{"compound": "CsLaTa2O6", "space_group": "Fm-3m, no. 225", "method": "SCAN", "calculated band gap [eV]": 0.00}
{"compound": "Ti4TaCrSi4", "space_group": "P3m1, no. 156", "method": "HSE06", "calculated band gap [eV]": 0.00}
{"compound": "ZnS", "space_group": "P63mc", "system": "+0.75% uniaxial strain along [1-100]", "measured": "unstrained ZnS (β, F-43m): band gap 3.6 eV (0 K)", "method": "SOGGA11", "calculated band gap [eV]": 2.07}
{"compound": "La2TiN2Te2", "space_group": "I4/mmm, no. 139", "method": "HSE12s", "calculated band gap [eV]": 0.51}